DFT results

| Compound | Space group | Case | Method | Result |
|---|---|---|---|---|
| CuAg5Sn2 | Pm | -0.5% uniaxial strain along [001] | LDA | calculated band gap E_g 0.00 eV |
| AgSnSb | P3m1 | - | GGA-PBEsol | crystallographic density D_x 7.987 g/cm³; average distance from each atom to its closest neighbor 2.841 Å; lattice parameter a 3.857 Å; lattice parameter c 5.620 Å; average Ag-site bond length (6 nearest neighbors) 2.843 Å |
| In2Al5As4Sb3 | R3m | - | GGA-PBEsol | atomic volume 27.0 Å3/atom |
| V6RhGa | Pm-3 | -2.25% biaxial strain in the (110) plane | PET-OMAD-S (machine-learned potential) | atomic volume 12.8 Å3/atom |